## the reaction MoBr4(g) + 10/3 SiH3N(CH3)2(g) → MoSi2(s) + 4/3 SiBr3N(CH3)2(g) + 2 CH3NCH2(g) + 6 H2(g)
ωB97M(2) with measured sublimation enthalpies and rev-vdW-DF2's formation energy of the solid results
remark: the same calculation in ωB97M-V missed its lab check
ΔH_298K for the reaction: -2.30 eV

## reaction Cu(P(CH3)3)(acac)(g) + 3 AlH3(N(CH3)3)(g) → CuAl2(s) + AlH2(acac)(g) + 3 N(CH3)3(g) + P(CH3)3(g) + 7/2 H2(g), acac: acetylacetonate
CCSD(T) with measured sublimation enthalpies and rev-vdW-DF2's formation energy of the solid results
ΔH_298K for the reaction: -1.36 eV

## reaction 3 NiCp(NO)(g) + SiCl4(g) + 7/2 H2(g) → Ni3Si(s) + 3 CpH(g) + 3 NO(g) + 4 HCl(g)
CCSD(T) with measured sublimation enthalpies and rev-vdW-DF2's formation energy of the solid results
ΔH_298K for the reaction: 3.52 eV

## reaction Ru(Me-amd)2(CO)2(g) + chd(g) → Ru(s) + cyclo[CH2CH2CH2CH2CHCH](g) + 2 CH3NC(CH3)NCH2(g) + 2 CO(g), Me-amd: N,N'-dimethylacetamidinate, chd: 1,3-cyclohexadiene
ωB97M-V with measured sublimation enthalpies results
remark: this method missed its lab check
ΔH_298K for the reaction: 1.86 eV

## reaction 2 Ni(EtCp)2(g) + SiH2I2(g) → Ni2Si(s) + 4 cyclo[C(CHCH3)CHCHCHCH](g) + 3 H2(g) + I2(g)
ωB97M-V with measured sublimation enthalpies and rev-vdW-DF2's formation energy of the solid results
remark: this method missed its lab check
ΔH_298K for the reaction: 2.80 eV

## reaction Ni(Me-amd)2(g) + 2 N2H4(g) → Ni(s) + 8 HCN(g) + 9 H2(g), Me-amd: N,N'-dimethylacetamidinate
ωB97M(2) with measured sublimation enthalpies results
remark: the same calculation in ωB97M-V missed its lab check
ΔH_298K for the reaction: 8.47 eV

## the reaction Pt(CH3)2(CO)2(g) + HCHO(g) → Pt(s) + 3 CO(g) + 2 CH4(g)
CCSD(T) with measured sublimation enthalpies results
ΔH_298K for the reaction: -1.45 eV

## the reaction 1/2 Al(C2H5)3(g) + 1/2 [Cu(Me-amd)]2(g) → Cu(s) + 1/2 Al(Me-amd)(C2H5)2(g) + 1/2 HMe-amd(g) + 1/2 C2H4(g), HMe-amd: N,N'-dimethylacetamidine, Me-amd: N,N'-dimethylacetamidinate
ωB97M(2) with measured sublimation enthalpies results
remark: the same calculation in ωB97M-V missed its lab check
ΔH_298K for the reaction: -0.59 eV